According to r2SCAN+rVV10, BePo (space group P63mc) has a shear modulus of 35 GPa and a Young's modulus of 85 GPa.

According to r2SCAN+rVV10, VSbO5 (space group P2/c) has a volume of 10.8 Å³ per atom.

According to r²SCAN, the (11-21) surface of Fe6Si2P (space group P-62m) has a surface energy of 1.64 J/m².

At the r²SCAN level, the Al3Si2C2N3(11-20) surface (space group R3m) shows a surface energy of 2.67 J/m².

At the PBEsol level, Ir5Sr3Te13 (space group C2/m) shows a formation energy of -0.61 eV per atom.

According to HSE06+D3, GaClF2 (space group P4212) has a calculated least direct gap of 3.97 eV and a density of 3.38 g/cm³.

According to r²SCAN, a neutral Sc vacancy in ScPt3 (space group P63/mmc) (Sc-rich) has a formation energy of 5.43 eV.

According to r²SCAN, the Sn5Ni4CoZr3Sc2(100) surface (space group C2) has a work function of 3.92 eV.

According to the study of doping limits (r2SCAN, against HSE06's band edges), silver metasilicate (space group P212121) has a n-type doping limit below the conduction-band bottom of 0.26 eV and a p-type doping limit above the valence-band top of -0.35 eV.

According to HSE06, Ge2NbOF7 (space group P21) has a calculated least direct gap of 4.58 eV and a calculated band gap with spin-orbit coupling of 4.55 eV.

According to r2SCAN+U+rVV10, Fe2O(NO3)4 (space group Fdd2) has a net magnetic moment of 0.00 μB per atom.

According to r2SCAN+rVV10, InNaGeSe4 (space group P21) has a formation energy of -0.67 eV per atom.